DFT results

L1₂-ordered Pt₃Ag by optB88-vdW => density of states within about 0.2 eV of the Fermi level 0.914 states/eV per atom
HfTaC₂ (R-3m), titanium-on-tantalum substitution (Ti_Ta), site fraction 1/7 by r2SCAN => lattice constant a 3.203 Å, lattice constant c 15.75 Å, mean distance from the doped site to its 6 nearest neighbours 2.236 Å, change in volume per atom -0.432 %
Pb₂SnSSe₂ (P-3m1) by HSE06 (remark: doubtful) => hole mass (harmonic mean over directions) 0.105 m_e
P2-NaCoO2 (P63/mmc) by PBEsol (remark: doubtful) => electron effective mass 1.06 m_e